crystal; space group; functional; result
NH₄YbP₂O₇; P2₁/c, #14; r2SCAN meta-GGA; magnetisation μ0M 0.068 T
Na2Cl3F6; C2/c; r2SCAN meta-GGA; magnetisation μ0M 0.060 T
TlHg₂PuBr₈ (thallium mercury plutonium bromide); P1̄, #2; r²SCAN+rVV10; magnetisation μ0M 0.14 T
Ti₃MnC₂As₂; P3m1, #156; r2SCAN meta-GGA; "magnetisation μ0M 0.23 T; DOS spin polarization at EF -6 %"
Y₆TcO₁₂ (yttrium technetium oxide); R3̄, #148; r2SCAN meta-GGA; magnetisation μ0M 0.046 T
NpOs₂Si₂ (neptunium osmium silicide); I4/mmm, #139; r2SCAN meta-GGA; "magnetisation μ0M 0.51 T; DOS spin polarization at EF 7 %"
EuYSi₄N₇; P6₃mc, #186; r2SCAN meta-GGA; magnetisation μ0M 0.53 T
Zn₃Ga₂Cr₁₂Se₂₄ (zinc gallium chromium selenide); I4̄m2, #119; r2SCAN meta-GGA; magnetisation μ0M 0.48 T